First-principles data

According to HSE06, Pd8Sn3 (C2/m) (+3% uniaxial strain along [100]) has a volume per atom of 16.2 Å³ per atom.
At the HISS level, Fe6PtPdNi2 (P4mm) (-1.5% biaxial strain in the (001) plane) (remark: doubtful: the run may have ended in a false, metastable or unconverged electronic or spin state) shows a density of electronic states g(E) within roughly 0.2 eV on either side of the Fermi level of 0.339 states/eV per atom and a spin polarization near the Fermi level of -41.86 %.
According to MACE-MPA-0 (machine-learned potential), In7Te (#225) (uniaxial [110] strain of -1.5%) has a volume per atom of 28.3 Å³ per atom.
According to PBEsol, LaNd2SnO (#123) (biaxially strained by +2% in the (001) plane) (remark: doubtful: the cells may be in different spin or electronic states, so their differences needn't come from the stated change) has a magnetic moment of 1.61 μB per atom.
At the LDA level, NiTa2Se6 (C2/m) shows a density of electronic states g(E) within roughly 0.2 eV on either side of the Fermi level of 0.226 states/eV per atom.
According to PBEsol, ordered Nb3In0.25Al0.75 (#47) (uniaxial [010] strain of +0.75%) has a volume per atom of 17.3 Å³ per atom.
At the SevenNet-0 (machine-learned potential) level, Lu2ZrTaN4 (#10) shows a lowest optical phonon frequency at Γ (imaginary shown as negative) of 91.14 cm^-1.
According to PBEsol, VMnAl2 (#123) (biaxially strained by +3% in the (001) plane) has a length of lattice vector a of 2.772 Å, a lattice constant c of 7.030 Å, a volumetric mass density of 4.914 g/cm^3, a mean nearest-neighbor separation of 2.596 Å, a distance from manganese to the closest atom in its first coordination shell of 2.558 Å and a d_max from Mn to its first coordination shell of 2.772 Å.
At the PBEsol level, KGaGeO4 (#82) shows an electron effective mass of 0.44 m_e.
According to r2SCAN, Nb11Ta (#65) has a volume per atom of 18.0 Å³ per atom.
According to PET-MAD-S 1.6 (machine-learned potential), TaNbNi2Si2 (Pmn21) (at 8 GPa) has a volume per atom of 12.8 Å³ per atom.
At the BEEF-vdW level, HgInGa4Te8 (#111) shows a density of electronic states g(E) within roughly 0.4 eV on either side of the Fermi level of 0.380 states/eV per atom.